compound, symmetry, case, method, remark, result
SnPb3S3Se, "R3m, #160", "neutral lead on the selenium site (Pb_Se), 32-atom cell, from the pure elements", vdW-DF-cx, doubtful: it includes the strain energy of another functional's geometry, E_f 3.1 eV
uranium(VI) oxide, "P212121, #19", "(100) slab, 7.8 Å film", HLE16, -, conduction band minimum below the vacuum level 7.7 eV
PtPdCo3Fe2, "Cm, #8", -, PET-OMat-S (machine-learned potential), -, bulk modulus B 138 GPa
ordered Cd0.5Hg0.5Te, -, "slab model of the (001) surface, about 12 Å thick (on the ordered crystal's own axes), with Se for the outermost Te", DFT-PBEsol, -, computed smallest valence-to-conduction band gap at the same k-point 0.687 eV
Ni2Ge, P63/mmc, "Mn substituting for Ge, 25% Mn", DFT-PBEsol, -, a-axis length 3.980 Å; lattice constant c 4.973 Å; mean dopant-site bond length (CN = 11) 2.512 Å; ΔV_atom/V_atom -0.407 %
PtSe4, P21/c, "sheet, 1 layer", PET-MAD-S 1.6 (machine-learned potential), doubtful: it includes the strain energy of another functional's geometry, E_f -0.2 eV atom⁻¹
D022 niobium trialuminide, -, "(100) slab, 9.6 Å film", r²SCAN+rVV10, -, average DOS within approximately ±0.2 eV of the Fermi level 0.412 states/eV per atom
FeMnTa2, "Fm-3m, #225", "(110) slab, 6.4 Å film", DFT-r2SCAN, -, average DOS within approximately ±0.2 eV of the Fermi level 0.853 states/eV per atom; spin polarization near the Fermi level -4.23 %; largest on-site spin moment 3.082 μ_B
Hf3Zr2S9Te, -, "N substituting for S (site 3 of 9) in a sheet, 1 in 18", DFT-HSE06, doubtful, work function 6.4 eV
TaTi5N6, "C2/m, #12", "neutral interstitial helium (He_i), 36-atom cell", DFT-HSE06, -, average DOS within approximately ±0.4 eV of the Fermi level 0.331 states/eV per atom
ordered Sn0.3125Ge0.6875, "Pm, #6", "indium dopant on a tin site (In_Sn) (site 5 of 5), 1 in 10", DFT-r2SCAN, -, substitution energy 0.1 eV
Sr2In3, Fdd2, "(100) surface, 8.5 Å film", DFT-PBEsol, -, work function 2.9 eV
TiV2Mo, F-43m, "(110) surface, 8.6 Å film", HSEsol+SOC, -, work function 4.8 eV
Ge7SbSSe6Te, "P1, #1", middle pair, r²SCAN+rVV10, doubtful: the reference from which the result counts may be unsound, binding energy Eb of the defect pair (negative for attraction) -0.177 eV
Cu3PtZn, C2/c, -, DFT-HSE06, -, V/N 13 Å3/atom
CdTiTeO6, P312, "(11-20) surface, 10.3 Å film", DFT-r2SCAN, -, conduction band minimum below the vacuum level 5.3 eV
Ga5In2As2Sb5, "P1, #1", "silicon dopant on a gallium site (Si_Ga) (site 2 of 5), 1 in 10", DFT-r2SCAN, -, a-axis length 4.379 Å; unit-cell edge length b 9.565 Å; lattice constant c 10.58 Å; mean dopant-site bond length (CN = 4) 2.507 Å; ΔV_atom/V_atom -0.065 %
GaIn2As2Sb, "I-4m2, #119", "(100) slab, 8.6 Å film", DFT-HSE06, -, ionization potential 4.9 eV
Zr3IrN, Cmcm, "Hf substituting for Zr (15-fold site), 1 in 18", HSE03, -, average DOS within approximately ±0.4 eV of the Fermi level 0.420 states/eV per atom
Mo3VSe3Te5, P3m1, "Ga substituting for Mo (site 2 of 3), 1 in 9", optB88-vdW, doubtful: it includes the strain energy of another functional's geometry, substitution energy 2.3 eV
Ru2CaBa3O8Cl, "P1, #1", far pair, PET-OMat-S (machine-learned potential), -, binding energy Eb of the defect pair (negative for attraction) -0.119 eV
Hf2Mn3Ge, P63/mmc, "(10-10) surface, 4.3 Å film", DFT-PBEsol, -, work function 4.0 eV
GaAl3B2P6, C2, "Ge substituting for P (next to 2 Al and 2 B), 1 in 18", DFT-r2SCAN, -, substitution energy 1.8 eV
HgSnS2, "P-3m1, #164", "(11-20) slab, 7.3 Å film", DFT-r2SCAN, -, surface energy σ 0.3 J m⁻²